Crystal & System & Functional & Remark & Result \\
\hline
the gas-phase dissociative ionization e⁻ + Ru(acac)(cod) → Ru(cod) + acac⁺ (rearranged) + 2 e⁻ & acac: acetylacetonato, cod: 1,5-cyclooctadiene & ωB97M-V//ωB97X-D3(BJ) & not checked against measurements & thermodynamic threshold energy at 0 K 12.54 eV \\
gas-phase reaction TeH(nPr) → Te + C3H8 & - & CCSD(T)//PBE0-D3(BJ) & not checked against measurements; the products need a change of spin & ΔH‡ (298 K), one step 160.4 kJ/mol \\
gas-phase addition MoO2(acac)2 + HCl → MoO(acac)2(OH)Cl & acac: acetylacetonate & PW6B95-D3(BJ)//ωB97X-D3(BJ) & not checked against measurements; part of the path wasn't followed, so the barrier may be higher & activation enthalpy at 298 K relative to the separated reactants on the singlet surface 65.7 kJ/mol \\
Ag at the Σ9 (114)[1-10] symmetric tilt grain boundary in bcc Mo & one solute atom per 0.84 nm² & r2SCAN & only its sign was checked against measurements & free-surface minus interface segregation energy per solute atom (Rice-Wang, negative = embrittling), with the most stable site on either fracture surface -1.25 eV; change in work of separation per area, solute in the most favourable surface site on either side of the fracture -0.24 J/m^2 \\